Q: What does r2SCAN+rVV10 with HSE06 band edges give for a sodium interstitial defect in 2H-S2W (space group P63/mmc, no. 194)?
A: The (0/+) level relative to the valence band maximum is 1.50 eV and the (0/+) level's depth below the conduction band minimum is 0.08 eV.

Q: What does PBE0 give for a scandium substitutional on hafnium next to a titanium substitutional on hafnium in monoclinic HfO4Zr (space group Pc, no. 7) (ordered alloy) (remark: the host may rearrange around Sc_Hf–Ti_Hf(+1); the host may rearrange around Sc_Hf–Ti_Hf(+2))?
A: The (+/2+) level relative to the valence band maximum is 0.81 eV.

Task: estimate the hybrid DFT (HSE06) result for Mg on Al's site in Al2MoO6 (space group P42/mnm) (remark: further charges may be stable).
Answer: (-/0) level relative to the valence band maximum 0.35 eV and (-/0) level's depth below the conduction band minimum 1.86 eV

Q: What does DFT (r2SCAN) give for a titanium substitutional on hafnium next to a hydrogen interstitial defect in orthorhombic HfO2 (space group Pca21, no. 29)?
A: The (+/2+) level relative to the valence band maximum is -0.16 eV, the (0/+) level relative to the valence band maximum is 2.98 eV, the (2-/0) level relative to the valence band maximum is 3.49 eV and the (3-/2-) level relative to the valence band maximum is 4.41 eV.

Task: estimate the DFT (r2SCAN) result for a hexagonal CrGe3La(0001) slab (space group P63/mmc, no. 194) (top layer half a plane of Cr, then LaGe3 and Cr).
Answer: outward relaxation of surface Cr atoms relative to the slab center -0.28 Å

Task: estimate the r2SCAN with HSE06 band edges result for an oxygen substitutional on nitrogen in monoclinic C2N2S2Sr (space group C2/c, no. 15).
Answer: spectral width of the emission at T = 300 K (e⁻ capture, initial q = +1) 0.77 eV

Task: estimate the DFT (r2SCAN) result for a single Ti ↔ V site swap in cubic N4Ti3V (space group Pm-3m, no. 221) (charge: 0).
Answer: close anti-site pair energy 0.32 eV

Task: estimate the DFT (r2SCAN) result for a dilute Sr solute in SnGe3 (space group P-4m2) (remark: it replaces Ge).
Answer: dissolution energy at saturation 2.65 eV and volume change of the host lattice 10.6 Å³ per solute atom

Task: estimate the hybrid DFT (HSE06) result for a silicon substitutional on aluminum next to a titanium substitutional on aluminum in α-Al2O3 (remark: shallow levels aren't counted).
Answer: most positive stable charge state 2 e and lowest stable charge state q_min -4 e

Q: What does DFT (r2SCAN) give for a monoclinic Ba3LaO9Pt2(110) slab (space group C2/c, no. 15) (top layer BaO (out of BaPtO), then Ba (out of BaPt), O, 2 O, Pt (out of BaPt), Pt (out of BaPtO) and 2 O)?
A: The outward relaxation of surface Ba atoms relative to the slab center is -0.28 Å and the outward relaxation of surface O atoms relative to the slab center is -0.04 Å.

Task: estimate the r2SCAN+rVV10 result for a 1T-Se2Sn(10-13) slab (space group P-3m1, no. 164) (top layer Se, then Se, Sn and Se).
Answer: surface energy σ 0.35 J/m^2

Task: estimate the r2SCAN+rVV10 with HSE06 band edges result for a terbium substitutional on cadmium in rhombohedral CdGa4Sb4Se (space group R3m, no. 160) (remark: 4f levels left out).
Answer: (0/+) level relative to the valence band maximum 0.79 eV and (0/+) level's depth below the conduction band minimum 0.01 eV

Q: What does hybrid DFT (HSE06) give for a tetragonal Bi2ClHoO4(001) slab (space group P4/mmm, no. 123) (top layer half a plane of Cl, then Bi, from the bulk band edges) (remark: 4f levels left out)?
A: The EA is 4.92 eV.

Q: What does r2SCAN with HSE06 band edges give for a europium substitutional on potassium in rhombohedral H12K2N6Sn (space group R-3, no. 148) (remark: further charges may be stable)?
A: The ZPL position for electron capture by a center of charge +2 is 2.93 eV, the Franck–Condon shift for electron capture at charge +2 is 0.67 eV, the mean phonon energy ħω for electron capture at q = +2 is 46 meV, the lower bound on the HR factor for electron capture at charge +2 is 14.7, the classical barrier height E_b for radiationless electron capture at defect charge +2 is 1.92 eV and the peak photon energy emitted if electron capture by the +2 charge state is radiative is 2.26 eV.

Q: What does DFT (r2SCAN) give for a hexagonal Mg5Pd2(0001) slab (space group P63/mmc, no. 194) (top layer Mg, then 3 Mg and, on the other side, top layer 3 Mg, then Mg3Pd4)?
A: The average surface energy of the two slab faces is 0.89 J/m^2 and the average isotropic surface stress (positive = tensile) is 1.4 N/m.

Q: What does r2SCAN+rVV10 with HSE06 band edges give for a chromium substitutional on copper in monoclinic Cu2HgSeSiTe3 (space group Cm, no. 8) (at the allowed chemical potentials that minimize its formation energy) (remark: further charges may be stable)?
A: The defect formation energy with E_F halfway between the VBM and CBM is 1.52 eV.

Task: estimate the hybrid DFT (HSE06) result for the oxygen self-interstitial in tetragonal BeO (space group P42/mnm, no. 136).
Answer: (0/+) level relative to the valence band maximum 0.86 eV, (0/+) level's depth below the conduction band minimum 8.28 eV, (2-/0) level relative to the valence band maximum 4.64 eV and (2-/0) level's depth below the conduction band minimum 4.50 eV

Q: What does r2SCAN with HSE06 band edges give for Ti on Nb's site in GaNbO4 (space group C2/m)?
A: The spectral width of the emission at T = 300 K (e⁻ capture, initial q = 0) is 0.73 eV.

Q: What does DFT (r2SCAN) give for the (001) surface of SrPdIn2 (space group Cmcm) (ending in In over SrPd)?
A: The electron work function is 4.01 eV.

Q: What does r2SCAN with HSE06 band edges give for a fluorine substitutional on oxygen in orthorhombic GaO4V (space group Cmcm, no. 63) (on the 8f position with (x, y, z) = (0, 0.24, 0.03)) (remark: further charges may be stable)?
A: The (0/+) level relative to the valence band maximum is 3.01 eV and the (0/+) level's depth below the conduction band minimum is 1.75 eV.

Q: What does DFT (r2SCAN) give for a monoclinic CaMg5Se6(11-1) slab (space group C2/m, no. 12) (top layer Se, then 2 Mg)?
A: The surface energy σ is 0.64 J/m^2.

Task: estimate the r2SCAN+rVV10 result for a neutral P vacancy in WO(P2O7) (space group C2/m) (site 4i at 0.34 0 0.95, P-rich).
Answer: formation energy of the unrelaxed defect 15.60 eV and change in total magnetic moment 1 Bohr magnetons

Q: What does DFT (r2SCAN) give for a carbon substitutional on oxygen next to a germanium substitutional on zirconium in monoclinic O2Zr?
A: The metastable (4+/5+) level relative to the valence band maximum is -0.21 eV, the metastable (3+/4+) level relative to the valence band maximum is 1.94 eV, the metastable (2+/3+) level relative to the valence band maximum is 1.58 eV, the metastable (+/2+) level relative to the valence band maximum is 2.73 eV, the metastable (0/+) level relative to the valence band maximum is 2.51 eV and the metastable (-/0) level relative to the valence band maximum is 2.51 eV.

Task: estimate the r2SCAN with HSE06 band edges result for a copper vacancy in tetragonal CuLaOSe (space group P4/nmm, no. 129) (at the allowed chemical potentials that minimize its formation energy).
Answer: defect formation energy with E_F halfway between the VBM and CBM -0.88 eV